DFT results

the aqueous cleavage of the Si-O bond of SiF3-OB(OH)3⁻ (a cluster model of borosilicate glass) by OH⁻, 3 further explicit waters, etchant at 1 mol/L, associative path / ωB97M-V/SMD//B3LYP-D4 (remark: this method missed its lab check; continuum solvation is poor at so high a charge) / Int3 adduct free energy vs. free reactants (25 °C): -24.2 kJ/mol / G(TS4) − G(separated reactants) for Si-O cleavage at 25 °C: -11.6 kJ/mol / G<sub>rel</sub> of the product complex (25 °C, reference: infinitely separated reactants): -49.1 kJ/mol
the aqueous cleavage of the Si-N bond of Si(NH2)3-NHSiH3 (a cluster model of silicon nitride) by HF with HCl, 3 further explicit waters, etchant at 1 mol/L, its parts already together, associative path / ωB97M-V/C-PCM//B3LYP-D4 (remark: this method missed its lab check) / Int3 adduct free energy vs. free reactants (25 °C): -160.0 kJ/mol / Gibbs free energy change at 25 °C from the separated reactants to transition state 4 (H-transfer step): -119.6 kJ/mol / ΔG(INT4) vs. separated reactants (adduct, 25 °C): -111.8 kJ/mol / Gibbs free energy of TS5 (H transfer) relative to the separated reactants at 25 °C: -111.5 kJ/mol / Gibbs energy change from the separated reactants to the fifth intermediate (adduct) at 25 °C: -127.9 kJ/mol / ΔG(isolated reactants → TS6) at 25 °C with the Si-N bond breaking in TS6: -103.5 kJ/mol
aqueous cleavage of the Si-O bond of Si(OH)2-O in the ring Si(OH)2O(SiH2O)4 (a cluster model of SiO2) by HF with H3O⁺, associative route in 1 M pre-associated etchant with 3 extra explicit solvent waters / LC-ωPBE-D3(BJ)/SMD//B3LYP-D4 (remark: this method missed its lab check) / Int3 adduct free energy vs. free reactants (25 °C): 36.2 kJ/mol / G(TS4) − G(separated reactants) for Si-O cleavage at 25 °C: 52.6 kJ/mol / G<sub>rel</sub> of the product complex (25 °C, reference: infinitely separated reactants): 13.8 kJ/mol
reaction in water in which HF, acting with acetic acid, cleaves the Si–O bond of a SiF<sub>3</sub>-OSi(OH)<sub>3</sub> cluster used to model SiO<sub>2</sub>, associative route in 1 M pre-associated etchant with 3 extra explicit solvent waters / ωB97M-V/SMD//B3LYP-D4 (remark: this method missed its lab check) / Int3 adduct free energy vs. free reactants (25 °C): -0.9 kJ/mol / G(TS4) − G(separated reactants) for Si-O cleavage at 25 °C: 13.6 kJ/mol / G<sub>rel</sub> of the product complex (25 °C, reference: infinitely separated reactants): 6.3 kJ/mol
reaction in water of the OH⁻ anion with the silicon nitride model compound Si(NH<sub>2</sub>)F<sub>2</sub>-N(SiH<sub>3</sub>)<sub>2</sub> to break the Si–N bond, associative pathway, 3 additional explicit waters, etchant concentration 1 mol/L / LC-ωPBE-D3(BJ)/SMD//B3LYP-D4 (remark: this method missed its lab check) / Int3 adduct free energy vs. free reactants (25 °C): -54.5 kJ/mol / ΔG(INT4) vs. separated reactants (adduct, 25 °C): 0.5 kJ/mol / Gibbs free energy of the fifth transition state (Si–N bond cleavage) relative to the separated reactants at 25 °C: 9.1 kJ/mol / G<sub>rel</sub> of the product complex (25 °C, reference: infinitely separated reactants): -65.4 kJ/mol
Si–N scission of a water-solvated silicon nitride cluster (Si(NH<sub>2</sub>)<sub>2</sub>(OH)-N(SiH<sub>3</sub>)<sub>2</sub>) by HF in combination with the H<sub>3</sub>O⁺ cation, associative route in 1 M pre-associated etchant with 3 extra explicit solvent waters / PBE0-D3(BJ)/SMD//B3LYP-D4 (remark: this method missed its lab check) / Int3 adduct free energy vs. free reactants (25 °C): -90.5 kJ/mol / ΔG(INT4) vs. separated reactants (adduct, 25 °C): -83.4 kJ/mol / TS5 Gibbs energy minus the sum of the isolated reactant Gibbs energies (2 H transfers, T = 25 °C): -54.6 kJ/mol / Gibbs energy change from the separated reactants to the fifth intermediate (adduct) at 25 °C: -92.7 kJ/mol / ΔG(isolated reactants → TS6) at 25 °C with the Si-N bond breaking in TS6: -75.8 kJ/mol / G<sub>rel</sub> of the product complex (25 °C, reference: infinitely separated reactants): -132.7 kJ/mol
the aqueous cleavage of the Hf-O bond of Hf(OH)3-OHf(OH)3 (a cluster model of HfO2) by two HF, 3 further explicit waters, etchant at 1 mol/L, its parts already together, a path on which the metal first binds the new group / r2SCAN-D4/SMD//B3LYP-D4 (remark: this method missed its lab check; includes the metal's uptake of water; the metal may hold too few waters; forms with a further bridge, which can be much lower, were left out) / ΔG(separated reactants → Int3, 25 °C) with the bond unbroken and a new metal-bound group other than H₂O: -155.3 kJ/mol / G(TS4) − G(separated reactants) for Hf-O cleavage at 25 °C: -146.0 kJ/mol / G<sub>rel</sub> of the product complex (25 °C, reference: infinitely separated reactants): -180.1 kJ/mol
Si(OH)<sub>2</sub>F–OSi(OH)<sub>3</sub> + H2O (aqueous Si–O cleavage assisted by H<sub>2</sub>SO<sub>4</sub>, SiO<sub>2</sub> cluster model), associative route in 1 M pre-associated etchant with 3 extra explicit solvent waters / LC-ωPBE-D3(BJ)/SMD//B3LYP-D4 (remark: this method missed its lab check) / Int3 adduct free energy vs. free reactants (25 °C): 54.7 kJ/mol / G(TS4) − G(separated reactants) for Si-O cleavage at 25 °C: 58.8 kJ/mol / G<sub>rel</sub> of the product complex (25 °C, reference: infinitely separated reactants): 32.7 kJ/mol
aqueous-phase scission of the silicon–germanium bond in SiF<sub>3</sub>-GeH<sub>3</sub> (a molecular model for SiGe) by the HF<sub>2</sub>⁻ ion, associative pathway, 3 additional explicit waters, etchant concentration 1 mol/L / r2SCAN-D4/SMD//B3LYP-D4 (remark: this method missed its lab check) / Gibbs free energy of intermediate 3 (bond cleaved, new group on the central atom) relative to the separated reactants at 25 °C: -16.4 kJ/mol / G(TS4) − G(separated reactants) at 25 °C (TS4 involving 2 H transfers): -14.4 kJ/mol
the aqueous oxidation of the Ge-Si bond of Ge(SiH3)(OH)2-SiH3 (a cluster model of SiGe) by H2O2 with HF, 3 further explicit waters, etchant at 1 mol/L, its parts already together, multistep oxidation / ωB97M-V/C-PCM//B3LYP-D4 (remark: this method missed its lab check) / Gibbs energy of the third intermediate relative to the separated reactants (with the bond broken and nothing in its place, 25 °C): 2.9 kJ/mol / Gibbs energy of the fourth intermediate relative to the separated reactants (with the bond broken and nothing in its place, 25 °C): 0.6 kJ/mol / Gibbs energy of the fifth transition state relative to the separated reactants (Ge-O forms and O-O breaks, 25 °C): 45.1 kJ/mol / G<sub>rel</sub> of the product complex (25 °C, reference: infinitely separated reactants): -447.4 kJ/mol
aqueous reaction of H3PO4 with NbO(OH)2-NHNbO(OH)2 (a model cluster for the oxidised surface of niobium nitride) that breaks the Nb–N bond, 3 further explicit waters, etchant at 1 mol/L, a path on which the metal first binds the new group / ωB97M-V/SMD//B3LYP-D4 (remark: this method missed its lab check; includes the metal's uptake of water; the metal may hold too few waters; forms with a further bridge, which can be much lower, were left out) / ΔG(separated reactants → Int3, 25 °C) with the bond unbroken and a new metal-bound group other than H₂O: -87.8 kJ/mol / G(TS4) − G(separated reactants) for Nb-N cleavage at 25 °C: -74.9 kJ/mol / G<sub>rel</sub> of the product complex (25 °C, reference: infinitely separated reactants): -131.9 kJ/mol
Si-N bond scission by aqueous HF in Si(NH<sub>2</sub>)F<sub>2</sub>-NHSiH<sub>3</sub> (a model cluster for Si3N4), associative pathway, 3 additional explicit waters, etchant concentration 1 mol/L / LC-ωPBE-D3(BJ)/SMD//B3LYP-D4 (remark: this method missed its lab check) / Int3 adduct free energy vs. free reactants (25 °C): -81.3 kJ/mol / G(TS4) − G(separated reactants) for Si-N cleavage at 25 °C: -46.9 kJ/mol / G<sub>rel</sub> of the product complex (25 °C, reference: infinitely separated reactants): -70.6 kJ/mol
Ge(OH)<sub>3</sub>-SiH<sub>3</sub> + HO<sub>2</sub>⁻ reaction in aqueous solution (Ge–Si bond oxidation, SiGe cluster model), stepwise oxidative pathway, 1 M etchant, 3 added explicit waters / ωB97M-V/SMD//B3LYP-D4 (remark: this method missed its lab check) / Gibbs energy of the third intermediate relative to the separated reactants (with the bond broken and nothing in its place, 25 °C): -43.5 kJ/mol / G<sub>TS4</sub> − ΣG(isolated reactants) at 25 °C (cleavage of the Si–O bond and transfer of H): -39.1 kJ/mol / Gibbs energy of the fourth intermediate relative to the separated reactants (with the bond broken and nothing in its place, 25 °C): -77.1 kJ/mol / Gibbs energy of the fifth transition state relative to the separated reactants (Ge-O forms, O-O breaks and 2 H transfers, 25 °C): 3.1 kJ/mol / G<sub>rel</sub> of the product complex (25 °C, reference: infinitely separated reactants): -449.2 kJ/mol
aqueous cleavage of the Si-Si bond of Si(NH2)3-SiH3 (a cluster model of silicon-rich nitride) by HF, associative pathway, 3 additional explicit waters, etchant concentration 1 mol/L / ωB97M-V/C-PCM//B3LYP-D4 (remark: this method missed its lab check) / Int3 adduct free energy vs. free reactants (25 °C): -48.2 kJ/mol / Gibbs energy change from the isolated reactants to the fourth transition state (silicon–fluorine bond formation) at 25 °C: -8.0 kJ/mol / ΔG(INT4) vs. separated reactants (adduct, 25 °C): -44.3 kJ/mol / Gibbs energy of the fifth transition state relative to the separated reactants (Si-Si breaks, 25 °C): -9.1 kJ/mol / Gibbs energy of the fifth intermediate relative to the separated reactants (with the bond broken and a new group on the center, 25 °C): -56.6 kJ/mol / Gibbs energy of the sixth transition state relative to the separated reactants (H transfer, 25 °C): -49.8 kJ/mol
HF-induced Si–O scission of Si(NH<sub>2</sub>)<sub>3</sub>-OSiH<sub>3</sub> (SiON cluster model) in water, associative pathway, 3 additional explicit waters, etchant concentration 1 mol/L / ωB97M-V/C-PCM//B3LYP-D4 (remark: this method missed its lab check) / Int3 adduct free energy vs. free reactants (25 °C): -56.6 kJ/mol / G(TS4) − G(separated reactants) for Si-O cleavage at 25 °C: 13.3 kJ/mol / G<sub>rel</sub> of the product complex (25 °C, reference: infinitely separated reactants): -52.1 kJ/mol
Si-O scission by HF(aq) + H<sub>3</sub>O⁺(aq) in Si(OH)<sub>3</sub>-OGa(OH)<sub>2</sub>(H<sub>2</sub>O) (Ga silicate cluster), associative route in 1 M pre-associated etchant with 3 extra explicit solvent waters / ωB97M-V/SMD//B3LYP-D4 (remark: this method missed its lab check; includes the metal's uptake of water; the metal may hold too few waters; forms with a further bridge, which can be much lower, were left out) / Int3 adduct free energy vs. free reactants (25 °C): 1.5 kJ/mol / ΔG(INT4) vs. separated reactants (adduct, 25 °C): -15.8 kJ/mol / Gibbs free energy of the fifth transition state (Si–O bond cleavage) relative to the separated reactants at 25 °C: -3.0 kJ/mol / G<sub>rel</sub> of the product complex (25 °C, reference: infinitely separated reactants): -29.0 kJ/mol
attack by H<sub>2</sub>O<sub>2</sub>, with retention of its O–O bond, that ruptures the Ge–O bond of a GeCl<sub>3</sub>-OGeH<sub>3</sub> cluster representing GeO<sub>2</sub> in aqueous medium, associative pathway, 3 additional explicit waters, etchant concentration 1 mol/L / r2SCAN-D4/SMD//B3LYP-D4 (remark: this method missed its lab check) / Int3 adduct free energy vs. free reactants (25 °C): 32.0 kJ/mol / Gibbs energy change from the isolated reactants to the fourth transition state (germanium–oxygen bond formation) at 25 °C: 41.3 kJ/mol / ΔG(INT4) vs. separated reactants (adduct, 25 °C): 27.7 kJ/mol / Gibbs energy change from the separated reactants to the fifth intermediate (adduct) at 25 °C: 37.7 kJ/mol / ΔG(INT6) vs. separated reactants (adduct, 25 °C): 22.2 kJ/mol / Gibbs energy of the seventh transition state relative to the separated reactants (Ge-O breaks, 25 °C): 42.7 kJ/mol
aqueous silicon nitride etch step in which water breaks the Si-N bond of the model cluster Si(NH<sub>2</sub>)<sub>3</sub>-NHSiH<sub>3</sub> with the help of ethylene diamine, associative pathway, 3 additional explicit waters, etchant concentration 1 mol/L / ωB97M-V/C-PCM//B3LYP-D4 (remark: this method missed its lab check) / Int3 adduct free energy vs. free reactants (25 °C): 6.1 kJ/mol / Gibbs free energy change at 25 °C from the separated reactants to transition state 4 (H-transfer step): 79.6 kJ/mol / ΔG(INT4) vs. separated reactants (adduct, 25 °C): 66.3 kJ/mol / Gibbs energy change from the separated reactants to the fifth intermediate (adduct) at 25 °C: 38.4 kJ/mol / ΔG(isolated reactants → TS6) at 25 °C with the Si-N bond breaking in TS6: 51.5 kJ/mol / G<sub>rel</sub> of the product complex (25 °C, reference: infinitely separated reactants): -9.5 kJ/mol
cleavage of the Si–O bond by aqueous F⁻ in the Si(OSiH<sub>3</sub>)<sub>2</sub>F-OSiH<sub>3</sub> cluster model of SiO<sub>2</sub>, associative pathway, 3 additional explicit waters, etchant concentration 1 mol/L / ωB97M-V/C-PCM//B3LYP-D4 (remark: this method missed its lab check) / Int3 adduct free energy vs. free reactants (25 °C): 48.8 kJ/mol / G(TS4) − G(separated reactants) for Si-O cleavage at 25 °C: 50.9 kJ/mol / G<sub>rel</sub> of the product complex (25 °C, reference: infinitely separated reactants): 16.9 kJ/mol
aqueous reaction of the HF<sub>2</sub>⁻ ion with Sn(OH)<sub>3</sub>–OSi(OH)<sub>3</sub> (a molecular model of tin silicate) to cleave the Sn–O linkage, 1 M etchant, 3 more waters treated explicitly, bond from the metal to the incoming group forms first / LC-ωPBE-D3(BJ)/SMD//B3LYP-D4 (remark: this method missed its lab check; includes the metal's uptake of water; the metal may hold too few waters; forms with a further bridge, which can be much lower, were left out) / ΔG(separated reactants → Int3, 25 °C) with the bond unbroken and a new metal-bound group other than H₂O: -69.5 kJ/mol / G(TS4) − G(separated reactants) for Sn-O cleavage at 25 °C: -39.6 kJ/mol / G<sub>rel</sub> of the product complex (25 °C, reference: infinitely separated reactants): -78.6 kJ/mol
aqueous reaction Si(NH2)3-NHSi(OH)3 + HF2⁻ (Si–N scission, SiN_x cluster model), 3 further explicit waters, etchant at 1 mol/L, associative path / LC-ωPBE-D3(BJ)/SMD//B3LYP-D4 (remark: this method missed its lab check) / Int3 adduct free energy vs. free reactants (25 °C): -1.1 kJ/mol / G(TS4) − G(separated reactants) for Si-N cleavage at 25 °C: 6.3 kJ/mol / G<sub>rel</sub> of the product complex (25 °C, reference: infinitely separated reactants): -49.6 kJ/mol
Si-O cleavage by aqueous HO<sub>2</sub>⁻ (O-O bond preserved) in a Si(OH)F<sub>2</sub>-OSiH<sub>3</sub> cluster representing SiO<sub>2</sub>, associative pathway, 3 additional explicit waters, etchant concentration 1 mol/L / PBE0-D3(BJ)/SMD//B3LYP-D4 (remark: this method missed its lab check) / Int3 adduct free energy vs. free reactants (25 °C): 23.2 kJ/mol / G(TS4) − G(separated reactants) for Si-O cleavage at 25 °C: 24.8 kJ/mol / G<sub>rel</sub> of the product complex (25 °C, reference: infinitely separated reactants): -22.8 kJ/mol
reaction in water of the H<sub>2</sub>PO<sub>4</sub>⁻ anion with the silicon nitride model compound SiF<sub>3</sub>-NHSiH<sub>3</sub> to break the Si–N bond, associative pathway, 3 additional explicit waters, etchant concentration 1 mol/L / PBE0-D3(BJ)/SMD//B3LYP-D4 (remark: this method missed its lab check) / Int3 adduct free energy vs. free reactants (25 °C): -41.9 kJ/mol / G(TS4) − G(separated reactants) for Si-N cleavage at 25 °C: -4.1 kJ/mol / G<sub>rel</sub> of the product complex (25 °C, reference: infinitely separated reactants): -49.2 kJ/mol
cleavage of the Al-O bond in Al(OH)<sub>2</sub>(H<sub>2</sub>O)-OSi(OH)<sub>3</sub> (a model cluster for Al silicate) by aqueous H<sub>3</sub>PO<sub>4</sub>, 1 M etchant, 3 more waters treated explicitly, bond from the metal to the incoming group forms first / ωB97M-V/C-PCM//B3LYP-D4 (remark: this method missed its lab check; includes the metal's uptake of water; the metal may hold too few waters; forms with a further bridge, which can be much lower, were left out) / ΔG(separated reactants → Int3, 25 °C) with the bond unbroken and a new metal-bound group other than H₂O: -21.5 kJ/mol / G(TS4) − G(separated reactants) for Al-O cleavage at 25 °C: -4.1 kJ/mol / G<sub>rel</sub> of the product complex (25 °C, reference: infinitely separated reactants): -36.0 kJ/mol